| crystal | space group | system | functional | remark | result |
|---|---|---|---|---|---|
| V2IrRh5 | I4/mmm | - | HSE06 | - | bulk modulus 308 GPa |
| CSn | Imm2, orthorhombic | on the lattice of GeC | HSE03 | - | density of states within about 0.2 eV of the Fermi level 0.081 states/eV per atom |
| I6In2KY | R3, rhombohedral | - | GGA-PBEsol | - | hole mass (harmonic mean over directions) 0.769 m_e; shear modulus (Hill average) 2.48 GPa; Young's modulus (Hill average) 6.95 GPa; elastic constant C11 17.90 GPa; elastic constant C12 14.74 GPa; elastic constant C13 9.69 GPa |
| Mg2LaHgP3 | P63/mmc | - | optPBE-vdW | doubtful: differences from other cells or methods may come from unequal k-meshes, smearings or other settings; without LO-TO splitting | highest zone-center phonon frequency 370 cm⁻¹ |